Calculated properties

one Fe atom on free-standing graphene with a divacancy whose 4 rim atoms each carry one H
functional: RPBE on r2SCAN+rVV10 geometries
remark: the same calculation in r2SCAN+rVV10 missed its lab check
E_bind at the most favourable binding site, free-atom reference, positive when bound: 0.88 eV
transition-state energy for penetration relative to the free atom: -0.26 eV
energy of the lowest-energy site referenced to the adatom on the pristine sheet: -0.91 eV
transition-state energy for passing through the sheet, relative to an adatom on the pristine sheet: -0.29 eV

formation of the SiH2I⁺/F⁻ ion pair in electron collisions with free SiH2FI molecules
functional: PBE0-D3(BJ)//ωB97X-D3(BJ)
remark: not checked against measurements
minimum energy thermochemically required for the reaction at 0 K: 10.66 eV

amorphous Ga-Zn oxide (Ga:Zn = 1:5), H atom (neighbours Ga at 1.60 Å (which has 4 O), Zn at 1.77 Å (4 O); nearest O at 2.61 and 2.72 Å) at an O vacancy holding one H (charge -1; as H on metal; the missing O was bonded to 2 Ga and 1 Zn; nearest metals Ga at 1.7 Å, Zn at 1.8 Å, Ga at 2.5 Å, Zn at 3.1 Å and Zn at 3.3 Å)
functional: HSE06 on r2SCAN geometries
remark: such values missed their lab check, which had only other elements; a learned potential made the glass; metals trap two of the electrons, and in HSE06 such forms are almost never as stable as charge +1
²H quadrupolar coupling constant (C_Q): 0.098 MHz
EFG asymmetry parameter η: 0.02

[Rh(OH)4(H2O)2]− in water, geometry: octahedral, multiplicity: 1
functional: B3LYP-D4/C-PCM with no outer waters
length of the O–H bond to the most positive H atom: 0.973 Å
ZPVE: 265.1 kJ/mol
CN_Rh: 6

CF3CHO adsorbate on Ir(111)
functional: optB88-vdW//rev-vdW-DF2
remark: the same calculation in rev-vdW-DF2 missed its lab check on binding energies
free energy of adsorption with harmonic vibrational contributions at 200 °C and 10 Pa: 0.28 eV
free energy of adsorption with harmonic vibrational contributions at 300 °C and 10 Pa: 0.57 eV
free energy of adsorption with harmonic vibrational contributions at 400 °C and 10 Pa: 0.85 eV

hydroxylated m-ZrO2(-111) with 4.5 bridging OH/nm², reaction O-H* + Ru(EtCp)2 → O-Ru(EtCp)* + EtCpH (Ru(EtCp)2 = bis(ethylcyclopentadienyl)ruthenium) at a full inhibitor layer of 3-hexyne (bound by hexyne + H* → C6H11*; 3.0 per nm²), supercell area of 1.33 nm²
functional: optB88-vdW//r2SCAN+rVV10
remark: not checked against measurements; from a constrained structure, not a true saddle
saddle-point energy relative to the isolated reactants: 4.61 eV
activation energy from the adsorbed state: 5.52 eV
TS energy on the inhibited surface relative to that on the uninhibited surface, each at its best site: 4.08 eV

amorphous In-Ga-Zn oxide (In:Ga:Zn = 2:1:1), O atom (bonded to 1 In, 1 Ga and 1 Zn; 2.69 Å from the defect) at an O vacancy (charge 0; the missing O was bonded to 1 In and 2 Ga; nearest metals In at 1.5 Å, Ga at 1.7 Å, Ga at 2.8 Å, Zn at 3.2 Å and Zn at 3.3 Å)
functional: HSE06 on r2SCAN geometries
remark: such values missed their lab check; a learned potential made the glass
electric quadrupole coupling constant C_Q of the O-17 nucleus: -2.94 MHz

α-AlF3(01-12), 5c site, ligand transfer F* + TiCl4 → Cl* + TiFCl3, which hands Cl to a top Al atom (originally bonded to 5 F), cell area 1.92 nm²
functional: r2SCAN+rVV10
remark: the saddle may be that of another motion
interatomic Cl-Al distance in the activated complex (bond made by the reaction): 2.17 Å
interatomic Ti-F distance in the activated complex (bond made by the reaction): 1.87 Å
Ti-Cl separation at the saddle point (bond broken in the reaction): 4.35 Å
lower bound on the barrier's imaginary frequency along the reaction coordinate at the transition state: 19 cm⁻¹

bare Cu(111), reaction HfCp(NMe2)3 → C11H22HfN3* + H* (by C-H scission; HfCp(NMe2)3 = (cyclopentadienyl)tris(dimethylamido)hafnium) at a full inhibitor layer of butanethiol (bound by BuSH → C4H9S* + ½ H2; 6.1 per nm²), 1.48 nm² cell
functional: optB88-vdW//r2SCAN+rVV10
remark: not checked against measurements; a surface atom is drawn up, over an unknown barrier; from a constrained structure, not a true saddle
saddle-point energy relative to the isolated reactants: 3.43 eV
activation energy from the adsorbed state: 4.15 eV
TS energy on the inhibited surface relative to that on the uninhibited surface, each at its best site: 3.96 eV

SiCH2CHCH2 adsorbed on Ni-terminated δ-Ni2Si(100) (axes b < a < c)
functional: r2SCAN+rVV10//rev-vdW-DF2
remark: the same calculation in rev-vdW-DF2 missed its lab check
E_form (ref. CH4(g), SiH4(g), H2(g)): 1.30 eV

pristine Ru(0001) compared to a-SiO2 with a surface OH density of 4.1 per nm², initial uptake of (2,4-dimethylpentadienyl)(ethylcyclopentadienyl)ruthenium after the inhibitor aniline (100 Pa; a full layer wherever it stays), under 10 Pa of precursor
functional: transition-state theory on r2SCAN+rVV10 (no better than guessing on published processes)
remark: this method missed its lab check on sticking probabilities; first steps on ideal surfaces, not a film's selectivity; one patch of a glass that a learned potential made; the limits are for a further step that takes 1 s or no time; the slab has a lower form; this approach missed its lab check on selectivity; uptake on Ru(0001) may be too high; uptake on SiO2 is rough
lower bound on log10(r_uptake on Ru(0001) / r_uptake on SiO2) at 150 °C: 0.0
upper estimate of log10 of the uptake rate on Ru(0001) relative to SiO2 at 150 °C: 7.8

vacuum-separated HfO2 (011) slab containing 8 cation planes and constructed from the non-centrosymmetric orthorhombic structure (space group Pca2_1), c-axis polarization, 1×2 surface periodicity, positive face gaining and negative face losing 1 O²⁻ per 74 Å²
functional: r2SCAN+rVV10
remark: not checked against measurements
surface energy γ (mean of both faces): 1.98 J m⁻²
energy measured from that of the bulk P21/c monoclinic structure: 619.6 meV per cation
bulk energy of the parent phase with respect to monoclinic P21/c bulk: 44.8 meV per cation
vacuum level difference between the polar faces (positive minus negative): -0.23 eV

missing O atom near the interface of an Al2O3 film on GaN(0001), 1.1 Å inside the amorphous Al2O3 from interface 1, where it meets the Ga face (0001) of GaN, site with bonds to 2 Al and 1 Ga
functional: HISS
remark: one site in one model; shallow levels aren't counted; includes a wider rearrangement of the stack; a lower structure may be missing
stable defect charge at EF − EV = 0, with EV that of GaN: 2 e
q(EF = E_CBM), GaN: 0.00 e

bare a-InGaZnO4 surface, surface In atom (bonded to 4 O, and to Cl of the adsorbate; 1.0 Å below the adsorbate-free surface's top heavy atom) beside intact adsorbed InCl3, coverage = 0.86/nm2
functional: r2SCAN on r2SCAN+rVV10 geometries
remark: one small patch, and a learned potential made the glass
ground-state Bader charge of In: 1.84 e
Bader charge of In with the core hole (hole charge included): 2.26 e

gas-phase ion-pair formation e⁻ + SiMe2(SH) → SiMe2⁺ + SH⁻ + e⁻
functional: CCSD(T)//ωB97X-D3(BJ)
remark: not checked against measurements
minimum energy thermochemically required for the reaction at 0 K: 8.40 eV

dissociative electron ionisation of an isolated OCH3 molecule giving neutral HCHO, H⁺ and 2 outgoing electrons, parent molecule: methoxy radical
functional: B2GP-PLYP-D3(BJ)//ωB97X-D3(BJ)
remark: not checked against measurements
minimum energy thermochemically required for the reaction at 0 K: 14.43 eV

MoNiP2 (P63/mmc, No. 194), r2SCAN-optimized geometry
functional: PBEsol
a-axis ρ₀λ figure of merit in the constant-mean-free-path approximation: 19.6 ×10⁻¹⁶ Ω m²
c-axis ρ₀λ figure of merit in the constant-mean-free-path approximation: 19.0 ×10⁻¹⁶ Ω m²
ρ0λ from the directionally averaged conductivity in the constant-mean-free-path approximation: 19.4 ×10⁻¹⁶ Ω m²

bare, unpassivated (001) surface of the C54 polymorph of TiSi2, surface Ti atom (bonded to 8 Si, and to Cl of the adsorbate; level with the adsorbate-free surface's top heavy atom) beside intact adsorbed HCl, coverage = 0.64/nm2
functional: PBEsol ΔSCF on r2SCAN+rVV10 geometries
remark: its lab check passed, but had no case like this; the thin slab distorts; the surface is metastable, as it has a lower form; at best metastable, as a reacted form is lower
Ti 2p3/2 BE shift from the substrate signal: 0.49 eV

reaction Cu(dmap)2* + H* → Cu(dmap)* + Hdmap* on Al-terminated θ-CuAl2(001), Hdmap: 1-dimethylamino-2-propanol, dmap: 1-dimethylamino-2-propoxide
functional: harmonic transition-state theory on rev-vdW-DF2
remark: this method missed its lab check on barriers; an earlier saddle may be higher
log10 of the forward rate constant in s⁻¹ at 200 °C, per site at unit coverages: 0.1
log10 of the forward rate constant in s⁻¹ at 300 °C, per site at unit coverages: 2.3
log10 of the forward rate constant in s⁻¹ at 400 °C, per site at unit coverages: 3.9
log10 kb (s⁻¹ per site, unit coverages) at 300 °C: 4.3

the gas-phase dissociative electron attachment e⁻ + AuMe(CNMe) → AuMe⁻ + CNMe, CNMe: methyl isocyanide
functional: CCSD(T)//ωB97X-D3(BJ)
remark: not checked against measurements
minimum energy thermochemically required for the reaction at 0 K: 1.18 eV

diamond cubic Si (Fd-3m), Se on Si's site, charge +1, spin 1/2, about Td symmetry
functional: DD-PBE0 on HSE06 geometries
net unpaired spin on all selenium atoms combined: 0.03 electrons
net unpaired spin on all silicon atoms combined: 0.97 electrons

decomposition of surface-bound CCHCHCHC(C)CHC to surface-bound CCHC(C)CHCHCC and H on Ru(0001) with 3.9 coadsorbed O atoms per nm², A = 1.02 nm²
functional: optB88-vdW//rev-vdW-DF2
remark: the same calculation in rev-vdW-DF2 missed its lab check on clean surfaces' barriers
energy barrier for the surface reaction from the adsorbed initial state: 1.77 eV
transition-state destabilization relative to the clean surface, both energies referenced to the gas (positive = less stable): 1.28 eV

a-InZnO (In:Zn = 2:1), O atom (bonded to 3 In; 3.35 Å from the defect) at an O vacancy (charge +2; the missing O was bonded to 3 In and 1 Zn; nearest metals In at 2.1 Å, In at 2.2 Å, Zn at 2.3 Å, In at 2.7 Å and Zn at 3.2 Å)
functional: HSE06 on r2SCAN geometries
remark: such values missed their lab check; a learned potential made the glass; includes a lasting rearrangement of the glass
electric quadrupole coupling constant C_Q of the O-17 nucleus: 5.40 MHz

B1-phase AlN with Sc occupying 4.17% of cation sites, fully relaxed Al46Sc2N48 supercell, one special quasi-random structure
functional: LDA
a-axis length: 4.033 Å

the reaction Rh(acac)(cod)* → Rh(cod)* + acac* on Rh(111) precovered with 10.2 H per nm², 1.57 nm² cell, acac: acetylacetonate, cod: 1,5-cyclooctadiene
functional: harmonic transition-state theory on r2SCAN+rVV10//rev-vdW-DF2
remark: the same calculation in rev-vdW-DF2 missed its lab check on clean surfaces' barriers; DFT didn't follow the whole path; the slab's lower magnetic state isn't used; may be too fast, as any rise to the separated fragments isn't counted
decadic logarithm of the forward rate coefficient in s⁻¹ at 200 °C: 9.0
decadic logarithm of the forward rate coefficient in s⁻¹ at 300 °C: 9.8
decadic logarithm of the forward rate coefficient in s⁻¹ at 400 °C: 10.3

cubic SiC (3C, F-43m) doped with 4.5×10²⁰ cm⁻³ In (0.926% of the C sites), periodically doped with neutral impurities, r2SCAN cell parameters from before doping, excluding SOC
functional: LAK on r2SCAN geometries
remark: not checked against measurements
calculated energy gap change due to doping, between the band edges of host character: 0.059 eV

Si(CH3)2(OH)–CH3 + HF (aqueous Si–C cleavage, low-k organosilicate cluster model), reactants plus 3 explicit H2O, etchant conc. 1 M, dissociative mechanism
functional: DLPNO-CCSD(T)/CBS//B3LYP-D4 plus ωB97M-V/SMD solvation
remark: this method missed its lab check
complexation free energy at 25 °C (reactant complex minus separated reactants): 24.5 kJ/mol
Gibbs energy of the first transition state relative to the separated reactants (Si-C breaks and H transfer, 25 °C): 169.1 kJ/mol
intermediate-state free energy ΔG measured from the separate reactants at 25 °C (bond ruptured, nothing bound in its place): 124.0 kJ/mol
free energy of the second transition state (formation of the Si–F bond) relative to the isolated reactants at 25 °C: 151.0 kJ/mol
product-complex free energy at 25 °C, referenced to the free reactants: -102.2 kJ/mol

AlN, interstitial Ru
functional: r²SCAN
remark: the spin is unsure; a lower state may be missing
unpaired electron count at charge +3: 1
unpaired electron count at charge +2: 0.0
unpaired electron count at charge +1: 1
unpaired electron count at charge 0: 2
unpaired electron count at charge -1: 1
unpaired electron count at charge -2: 0.0

freestanding (101)-oriented rutile SnO2 (P42/mnm) film 4 cation layers thick, clean slab
functional: r2SCAN+rVV10
remark: not checked against measurements; the k-mesh can miss a band edge
electron affinity E_vac − EC (bulk EC, avg. of both faces): 6.11 eV

dissociative attachment process e + GeH3(NCO) → H + GeH2(NCO)⁻ in the gas phase
functional: ωB97M-V//ωB97X-D3(BJ)
remark: not checked against measurements
minimum energy thermochemically required for the reaction at 0 K: 1.07 eV

ZnO (P63mc) with S on 6.25% of the O sites (2.6×10²¹ cm⁻³), periodic array of neutral dopants, at the undoped r2SCAN lattice, no spin-orbit coupling
functional: HSE06 on r2SCAN geometries
remark: not checked against measurements; the valence band edge is ill-defined
ΔE on doping of the lowest split VBM level: -0.136 eV
spectral weight in the lowest-energy level arising from valence band edge splitting: 48 %
ΔE on doping of the 2nd-lowest split VBM level: 0.514 eV
spectral weight of the second-lowest sublevel of the split valence band edge: 40 %

a-SiO2 with a surface OH coverage of 4.1 per nm², reaction O-H* + MoCl5 → O-MoCl4* + HCl at a full inhibitor layer of (tert-butyl)(dimethylamino)dimethylsilane (bound by SiMe2(tBu)(NMe2) + H* → SiC6H15* + C2H7N; 2.1 per nm²), less one molecule per cell,, cell footprint 1.45 nm², gas pressure set to 10 Pa
functional: transition-state theory on HSE06-D3(BJ)//r2SCAN+rVV10
remark: not checked against measurements; one patch of a glass that a learned potential made; the slab has a lower form; with estimated vibrations
Arrhenius activation energy of the reaction from the adsorbed state at 400 °C: 0.94 eV
log10 of the first-order rate constant for reaction of the adsorbed species, in s⁻¹, at 400 °C: 6.2
log10(k_−1/s⁻¹) for the reverse step at 400 °C: 6.8
kB T² d ln k_des/dT for the gaseous product at 400 °C: 0.35 eV
lg(k_des/s⁻¹) for gaseous product desorption, T = 400 °C: 11.7
log10 of the reactive sticking probability at 400 °C: -5.1